DFT results

When Bi₂Ge₂O₇ (Fd3̄m) is calculated with r²SCAN, the mean atomic volume is 12.0 Å^3/atom.

We ran r²SCAN on ordered In₀.₂₅Al₀.₇₅P₀.₅Sb₀.₅ (Cmm2) and found that its mean atomic volume is 25.9 Å^3/atom.

When LuHfNO₂ (Imma) (pressurized to 2.5 GPa) is calculated with SevenNet-0 (machine-learned potential), the mean atomic volume is 12.6 Å^3/atom.

We ran PBEsol on CsNa₂Au₃Sb₂ (R3̄m) and found that its mean atomic volume is 27.4 Å^3/atom.